Simulation summary

orthorhombic Ag6AuSn in Pmm2, no. 25; r²SCAN+rVV10; rigidity modulus 29 GPa; E-modulus 80 GPa
(111)-oriented cubic BIr6Zr2 surface in Fm-3m, no. 225; r2SCAN meta-GGA; workfunction 5.2 eV
rhombohedral AgAl31O48 in R3, no. 146; r2SCAN meta-GGA; formation energy from the elements -3.2 eV atom⁻¹
(21-30)-oriented hexagonal GeN3Sc4 surface in P63/mmc, no. 194; r2SCAN meta-GGA (remark: on (21−30), with the saddle 0.18 eV below the gas); r2SCAN E_act for surface dissociation of H2 (gas-phase initial state) 0 eV
monoclinic N20Nb15V in Cm, no. 8; DFT-LDA; formation energy from the elements -1.4 eV atom⁻¹
cubic Cu3Sc in Pm-3m, no. 221; r2SCAN meta-GGA; net magnetization 0.0 μ_B/atom
nickeline (nickel arsenide); r2SCAN meta-GGA; rigidity modulus 58 GPa; E-modulus 154 GPa
monoclinic AgF6K3 in P21/c, no. 14; r2SCAN meta-GGA; bulk modulus B 38 GPa
PbBi12O20 in I23; r2SCAN meta-GGA; net magnetization 0.0 μ_B/atom
orthorhombic Cs2Mg3P4Sn in Ibam, no. 72, temperature: 1200; PET-MAD; thermal expansion anisotropy (α_max − α_min along the cell axes) from 300 K to 1200 K in MD with a universal potential 13.3 ppm/°C
(001)-oriented tetragonal Ba3Cu2O6 surface in I4/mmm, no. 139; r2SCAN meta-GGA; workfunction 3.4 eV
Ta4Os in R-3m; r2SCAN meta-GGA; bulk modulus B 246 GPa